First-principles data

Q: What does PBEsol+DMFT give for δ-Al3Ni2?
A: The largest persistent d-electron local moment in the paramagnet is 0.035 Bohr magnetons and the maximum instantaneous local moment of a d shell is 0.937 Bohr magnetons.

Task: estimate the PBEsol+DMFT result for a W_Ta center in Ta2CrMn3 [R-3m] (1 of 8 replaced).
Answer: largest persistent d-electron local moment in the paramagnet 0.883 Bohr magnetons and maximum instantaneous local moment of a d shell 2.202 Bohr magnetons

Task: estimate the PBEsol+DMFT result for La4NiPdN4 [Cmmm].
Answer: largest persistent d-electron local moment in the paramagnet 0.000 Bohr magnetons, maximum instantaneous local moment of a d shell 0.783 Bohr magnetons and m*/m_band 1.010

Q: What does PBEsol+DMFT give for LaScPd2Ga2 [P-3m1]?
A: The largest persistent d-electron local moment in the paramagnet is 0.012 Bohr magnetons, the maximum instantaneous local moment of a d shell is 0.770 Bohr magnetons and the m*/m_band is 1.005.

Q: What does PBEsol+DMFT give for Ti3SiO8 [Cm]?
A: The largest persistent d-electron local moment in the paramagnet is 0.037 Bohr magnetons and the maximum instantaneous local moment of a d shell is 1.190 Bohr magnetons.

Q: What does PBEsol+DMFT give for Cu substituting for Co in Fe2CoGe [F-43m] (25% Cu)?
A: The largest persistent d-electron local moment in the paramagnet is 2.418 Bohr magnetons and the maximum instantaneous local moment of a d shell is 2.650 Bohr magnetons.

Task: estimate the PBEsol+DMFT result for Pd2NiTe6 [P-31m].
Answer: largest persistent d-electron local moment in the paramagnet 0.080 Bohr magnetons, maximum instantaneous local moment of a d shell 1.016 Bohr magnetons and m*/m_band 1.071

Task: estimate the PBEsol+DMFT result for Cd substituting for Co (14-fold site) in Co4N [Pm-3m] (6.25% Cd).
Answer: largest persistent d-electron local moment in the paramagnet 1.709 Bohr magnetons and maximum instantaneous local moment of a d shell 1.894 Bohr magnetons

Task: estimate the PBEsol+DMFT result for a (11-20)-oriented film of ruthenium monoboride (RuB) (roughly 7 Å in thickness, outermost Ru sites occupied by Co).
Answer: largest persistent d-electron local moment in the paramagnet 0.460 Bohr magnetons, maximum instantaneous local moment of a d shell 1.522 Bohr magnetons and m*/m_band 1.654

Q: What does PBEsol+DMFT give for the (11-20) surface of TlCrOsO6 [P312] (7.6 Å film)?
A: The largest persistent d-electron local moment in the paramagnet is 1.451 Bohr magnetons and the maximum instantaneous local moment of a d shell is 2.101 Bohr magnetons.

Q: What does PBEsol+DMFT give for the (100) surface of LaMnFeSi2 [I-4m2] (7.9 Å film)?
A: The largest persistent d-electron local moment in the paramagnet is 3.221 Bohr magnetons and the maximum instantaneous local moment of a d shell is 3.421 Bohr magnetons.

Task: estimate the PBEsol+DMFT result for the CrFeCoGa(110) surface [F-43m] (t_film = 4.0 Å).
Answer: largest persistent d-electron local moment in the paramagnet 0.730 Bohr magnetons, maximum instantaneous local moment of a d shell 2.195 Bohr magnetons and m*/m_band 1.700

Q: What does PBEsol+DMFT give for Ti2Cr2C3N [R-3m]?
A: The largest persistent d-electron local moment in the paramagnet is 0.426 Bohr magnetons and the maximum instantaneous local moment of a d shell is 1.962 Bohr magnetons.

Task: estimate the PBEsol+DMFT result for a Te_Cr⁰ center (next to 2 Se and 4 Te) in Cr5Te6Se2 [C2/m] (26-site supercell).
Answer: largest persistent d-electron local moment in the paramagnet 3.338 Bohr magnetons and maximum instantaneous local moment of a d shell 3.570 Bohr magnetons

Q: What does PBEsol+DMFT give for a Cl_B center in HfFe5B2 [Immm] (Cl doping level: 12.5%)?
A: The largest persistent d-electron local moment in the paramagnet is 1.843 Bohr magnetons and the maximum instantaneous local moment of a d shell is 2.339 Bohr magnetons.

Q: What does PBEsol+DMFT give for a Ti_V center (site 3 of 3) in VWN2 [P3m1] (1 of 12 replaced)?
A: The largest persistent d-electron local moment in the paramagnet is 0.182 Bohr magnetons and the maximum instantaneous local moment of a d shell is 1.734 Bohr magnetons.